Computed values

single germanium vacancy near the boundary between SiO2 and (001) Si0.5Ge0.5 pseudomorphically strained to silicon, 2.0 Å into the Si0.5Ge0.5 from interface 2, at a site bonded to 1 Ge + 3 Si
functional: HISS
remark: one site in one model; shallow levels aren't counted; the defect moves or rebonds away from this site; includes a wider rearrangement of the stack
lowest-energy charge state over the entire Si0.5Ge0.5 bandgap: 0.00 e